Simulation summary

[optB88-vdW] triclinic CsB3S5 (P1), +3% [100] uniaxial strain: CBM effective mass = 1.26 m₀
[LAK] Al7N2P5 (I-4m2): CBM effective mass = 0.33 m₀
[rVV10] orthorhombic C2Cl4N3P (Cmcm), under biaxial strain of -0.5% in the (001) plane (remark: doubtful): CBM effective mass = 3.53 m₀
[GLLB-SC] Ga3AlN4 (P3m1), -0.8% uniaxial strain along [0001]: CBM effective mass = 0.23 m₀
[TM] ScZrNO2 (I212121): CBM effective mass = 0.57 m₀
[SCAN+rVV10] Pb2Sn2HgS5 (Cm): CBM effective mass = 0.31 m₀
[LDA] monoclinic Bi3SbO2S4 (Cm), external pressure of 6 GPa: CBM effective mass = 0.25 m₀
[LDA] monoclinic ordered HgSe0.75S0.25 (Cc): CBM effective mass = 0.28 m₀
[MS0] CsRbBr2I4 (R-3m): CBM effective mass = 0.94 m₀
[vdW-DF] tetragonal HgMoO4 (I4_1/a): CBM effective mass = 0.56 m₀
[r2SCAN+D3(BJ)] monoclinic GeH3BCl5NSi (P2_1/m), external pressure of 3 GPa: CBM effective mass = 2.20 m₀
[TASK] monoclinic C10H8BrSb3O2 (P2_1/m): CBM effective mass = 1.04 m₀
[WC] Ag2ZnGa2S5 (Cm), -1% biaxial strain in the (001) plane: CBM effective mass = 0.15 m₀
[r²SCAN] rhombohedral Rb2CaSe2O8 (R-3m), -2.25% (0001) biaxial strain, out-of-plane dimension fixed: CBM effective mass = 0.52 m₀
[r²SCAN] wurtzite CdTe, under +2.4% shear between [11-20] and [1-100]: CBM effective mass = 0.09 m₀; vs expt.: unstrained CdTe (zincblende, F-43m): electron mass = 0.1 m_e
[v2-sregTM] orthorhombic MgAl2Te4 (Ama2): CBM effective mass = 0.22 m₀